Ru (213̄0) grain boundary with O segregated to interstitial sites 1 and 2 | r²SCAN (our DFT code, on a learned potential's structure, coarse mesh) | segregation energy normalised per defect -2.06 eV | GB energy -0.26 J m-2
P-doped Co Σ27(115) grain boundary (compact substitutional site) | r²SCAN | segregation energy normalised per defect -0.66 eV | grain boundary excess volume 0.803 angstrom
Cu Σ11(113) GB + C_i (site 1, 3× supercell) | r²SCAN (VASP, on a learned potential's structure, cutoff ev: 450, mesh ang: 32) | segregation energy normalised per defect -0.72 eV
Σ3(112) tungsten grain boundary with phosphorus segregated to interstitial site 1 | r²SCAN | segregation energy normalised per defect -1.05 eV | grain boundary excess volume 1.01 angstrom | grain boundary specific resistivity 1.301 fΩ m²
Σ3(112) boundary in tungsten with H occupying interstitial void 3 and Si substituting for W at the compressed site | r²SCAN (VASP, on a learned potential's structure, cutoff ev: 450, mesh ang: 32, semicore: True) | segregation energy normalised per defect -0.0500 eV | GB energy 0.71 J m-2
Σ5(210) GB in Mo with interstitial S at site 2 | LDA (Quantum ESPRESSO, on a learned potential's structure, mesh ang: 31) | segregation energy normalised per defect -2.45 eV | GB energy 0.38 J m-2
Σ5(210) GB in Mo with interstitial O at site 2 | r²SCAN | segregation energy normalised per defect -2.42 eV | grain boundary excess volume 0.507 angstrom
Σ5(310) GB in W with interstitial O at site 1 | r²SCAN (VASP, on a learned potential's structure, cutoff ev: 450, mesh ang: 32, semicore: True) | segregation energy normalised per defect -3.42 eV
Σ9(114) grain boundary in Co (structure 2) with C at interstitial sites 1 and 3 | r²SCAN (our DFT code, mesh ang: 45) | segregation energy normalised per defect -0.8 eV | GB energy 0.21 J m-2
Σ11(113) Rh grain boundary with N segregated to interstitial site 1 | r²SCAN | segregation energy normalised per defect -0.0600 eV | GB energy 0.42 J m-2 | grain boundary excess volume 0.580 angstrom
Si-doped Co Σ27(115) grain boundary (compact substitutional site) | r²SCAN (our DFT code, mesh ang: 45) | segregation energy normalised per defect -0.3 eV | GB energy 0.92 J m-2
Ru (101̄4) GB (form 2) + tight-site vacancy | r²SCAN | segregation energy normalised per defect -2.32 eV | GB energy 2.185 J m-2 | grain boundary excess volume 0.293 angstrom | grain boundary specific resistivity 0.612 fΩ m²
Ru (101̄2) grain boundary with S at interstitial site 2 | LDA (VASP, on a learned potential's structure, mesh ang: 32) | segregation energy normalised per defect -1.59 eV | GB energy -0.41 J m-2
Σ3(111) molybdenum grain boundary with carbon segregated to interstitial site 1 | r²SCAN | segregation energy normalised per defect -2.16 eV | grain boundary excess volume 0.450 angstrom | grain boundary specific resistivity 1.034 fΩ m²
a (20-21) grain boundary in Ru with C for its roomy atom | r²SCAN (VASP, on a learned potential's structure, cutoff ev: 450, mesh ang: 32, semicore: True) | segregation energy normalised per defect 1.21 eV | GB energy 1.84 J m-2
Σ3(111) boundary in copper with one atom removed from the tightest site per 3-fold cell | r²SCAN | segregation energy normalised per defect -0.0227 eV | GB energy 1.142 J m-2 | grain boundary excess volume 0.504 angstrom